Computed values

| crystal | case | method | Si-F Wiberg bond order (new bond) |
|---|---|---|---|
| first intermediate in the aqueous cleavage of the Si-O bond of Si(OH)3-OAl(OH)2(H2O) (a cluster model of a silicate of Al) by HF with H3O⁺ | 3 further explicit waters, etchant at 1 mol/L, its parts already together, associative path; at this point: adduct | ωB97M-V/SMD//B3LYP-D4 | 0.42 |